First-principles data

We ran PBEsol ΔSCF on r2SCAN+rVV10 geometries on a C atom (in C12H31MoN4; bonded to 3 H and C; one of 6 alike) of reacted Mo(NtBu)2(NMe2)2 (turned into C12H31MoN4 (with H from the slab, on O)) on amorphous SiO2 with 4.1 OH per nm² (coverage 0.34 per nm²) (remark: its lab check passed, but had no case like this; one small patch, and a learned potential made the glass; the surface is metastable, as it has a lower form; other products may be lower) and found that its C 1s core ionization energy (relative to the vacuum level of the surface with no adsorbate, calibrated using one experimental peak) is 289.86 eV. We ran r2SCAN ΔSCF on r2SCAN+rVV10 geometries on a C atom (bonded to H and 2 C, and to Mo of the surface) of intact adsorbed (benzene)(1,3-cyclohexadiene)ruthenium on bare Mo(110) (coverage 0.89 per nm²) (remark: its lab check passed, but had no case like this; partly dissociated, with a bond stretched by over 18%) and found that its C 1s XPS peak position on a Fermi-referenced binding-energy scale calibrated with one measured line is 283.62 eV. When a C atom (in C3H9HfNO; bonded to 2 H, N and C) of the adsorbed product of the step (O)2Hf(NEtMe)2* + H2O → (O)2Hf(NEtMe)(OH)* + HNEtMe (earlier: Hf(NEtMe)4 binds at O-H and loses NEtMe as HNEtMe, then the grafted group loses NEtMe as HNEtMe to another O-H) on hydroxylated (-111) surface of monoclinic HfO2 with 2.3 terminal and 2.3 bridging OH groups per nm² (adsorption density 0.76 nm⁻²) is calculated with r2SCAN ΔSCF on r2SCAN+rVV10 geometries (remark: its lab check passed, but had no case like this; the product may have lower forms), the C 1s core ionization energy (relative to the vacuum level of the surface with no adsorbate, calibrated using one experimental peak) is 290.78 eV. When a C atom (in C2H5S; bonded to 3 H and C) of the adsorbed product of the step EtSH → SEt* + H* (EtSH dissociates at a bond to H) on clean Ru(0001) surface (adsorption density 0.99 nm⁻²) is calculated with r2SCAN ΔSCF on r2SCAN+rVV10 geometries (remark: its lab check passed, but had no case like this; the product may have lower forms), the C 1s XPS peak position on a Fermi-referenced binding-energy scale calibrated with one measured line is 284.99 eV.